First-principles data

solid Sn(C8H15N2)2 (C8H15N2 has SMILES CC(C)(C)N=C1CCC[N-]1), molecular solid crystallizing in P21/c, primitive cell containing 4 formula units by r²SCAN-D4//rev-vdW-DF2 (remark: the same calculation in rev-vdW-DF2 missed its lab check on differences between like compounds) => static sublimation energy (no vibrations) 112.6 kJ/mol, sublimation enthalpy at 298 K (estimated as the static energy minus 2RT) 107.7 kJ/mol, D4 dispersion part of the static sublimation energy 80.0 kJ/mol
bare (100)-oriented silicon surface with asymmetric dimers in a primitive (2×2) pattern, C atom (bonded to 2 C and O) of intact adsorbed hexafluoroacetylacetone (enol), at a coverage of 0.85/nm² by r²SCAN+rVV10 => shortest bond length C-C 1.34 Å, longest bond length C-C 1.51 Å, bond length C-O 1.35 Å, height above the adsorbate-free surface's top heavy atom 2.2 Å
MoSi2 (I4/mmm), C11b structure, (013)[100] shear, all other stress components relaxed by r2SCAN meta-GGA => strain energy (at 1.4% shear strain) 1.7 meV/atom, strain energy (at 3.5% shear strain) 10.7 meV/atom, strain energy (at 7% shear strain) 42.2 meV/atom, strain energy (at 10.5% shear strain) 93.2 meV/atom, strain energy (at 14% shear strain) 161.1 meV/atom, strain energy (at 17.5% shear strain) 241.9 meV/atom
amorphous mixed oxide of indium, gallium and zinc in the atomic proportions 1:3:6, O atom (neighbours Ga at 1.87 Å (which has 4 O), Zn at 1.94 Å (4 O), In at 2.12 Å (5 O)), pristine, quenched model 1, 1 eV broadening, energies calibrated against the measured ZnO peak by r²SCAN with half a core hole (remark: such values missed their lab check; a learned potential made the glass) => onset of the O K-edge absorption (where the cross-section reaches 0.25 Mb) 531.32 eV, centroid of the O K-edge absorption (over 528 to 548 eV) 538.98 eV, peak energy of the O K-edge absorption (1st of 3 peaks) 535.5 eV, peak energy of the O K-edge absorption (2nd of 3 peaks) 538.8 eV, peak energy of the O K-edge absorption (3rd of 3 peaks) 541.8 eV
amorphous oxide of Ga and Zn in the atomic ratio 1:1, Zn atom (neighbours O at 1.91, 1.94 and 1.97 Å; nearest metal Ga at 2.91 Å; 1.96 Å from the defect) at an O vacancy (charge +1; the missing O was bonded to 2 Ga and 1 Zn; nearest metals Ga at 1.8 Å, Zn at 2.0 Å, Ga at 2.7 Å, Ga at 3.5 Å and Ga at 3.6 Å) by LAK on r²SCAN geometries (remark: not checked against measurements; a learned potential made the glass; the isotropic part lacks core polarization; this form is never the stable one in HSE06) => isotropic ⁶⁷Zn hyperfine coupling 43.6 MHz, principal ⁶⁷Zn hyperfine value (smallest in size) 37.8 MHz, principal ⁶⁷Zn hyperfine value (middle in size) 39.3 MHz, principal ⁶⁷Zn hyperfine value (largest in size) 53.8 MHz
amorphous mixed oxide of indium, gallium and zinc in the atomic proportions 2:1:1, O atom (bonded to 2 In and 2 Ga; to 1 In and 2 Ga without the defect; 2.58 Å from the defect) at interstitial H (charge -1; as H on metal; nearest metals Ga at 1.8 Å, In at 2.1 Å, Zn at 2.6 Å, Zn at 2.7 Å and In at 3.0 Å) by HSE06 on r²SCAN geometries (remark: such values missed their lab check; a learned potential made the glass; usually not the lowest form at this charge) => quadrupole coupling C_Q of ¹⁷O 4.44 MHz
am-InGaZnO4, O atom (bonded to 1 In, 1 Ga and 2 Zn; 2.54 Å from the defect) at interstitial H (charge -1; as H on metal; nearest metals Ga at 1.8 Å, In at 1.9 Å, Ga at 2.7 Å, Zn at 3.0 Å and In at 3.1 Å) by r2SCAN meta-GGA (remark: not checked against measurements; a learned potential made the glass; usually not the lowest form at this charge; without the cell's charged background, about 0.2 eV higher per unit of positive charge; with the core hole its sign may differ) => initial-state O 1s binding-energy shift (relative to its element's mean in the defect-free film) 0.12 eV, initial-state O 1s binding-energy shift (relative to the same atom without the defect) -0.38 eV
H interstitial in amorphous In-Ga-Zn-O (In:Ga:Zn = 2:2:1), structure 3, 168 atoms per cell, EF = EC, μ = ½E(H2) by DD-PBE0 (remark: a learned potential made the glass; not checked against measurements) => formation energy at the most stable site (charge +1) -0.59 eV, formation energy at the most stable site (charge -1, counting only the hydride at -1) 0.42 eV